Mn2LaCa2O7 (I4mm, #107) / r²SCAN+U / formation energy: -2.8 eV per atom
MnPbO3 (P6_3/mmc, #194) / PBE / shear modulus: 54 GPa / Young's modulus: 142 GPa
NbI5 (C2/m) / optB86b-vdW / density: 5.23 g/cm³; vs expt.: NbI5 (monoclinic, P21/c): density 5.29 g/cm³ (calculated from X-ray cell)
TiO2 (P-3m1, #164) / r²SCAN+rVV10 / formation energy: -3.2 eV per atom; vs expt.: TiO2 (rutile, P42/mnm): formation enthalpy -944 kJ/mol, or -3.261 eV/atom (298 K)
LiNbO3-type ZnSnO3 (R3c) / r2SCAN / formation energy: -1.7 eV per atom
CrMgN2 (Pna2_1, #33) / r2SCAN / volume: 12 Å³ per atom
CeCoSi (P4/nmm) / PBE / magnetic moment: 0.4 μB per atom
LuKO2 (R-3m, #166) / HSE06 / theoretical least direct gap: 5.38 eV / density: 6.65 g/cm³ / energy above competing phases: -158 meV/atom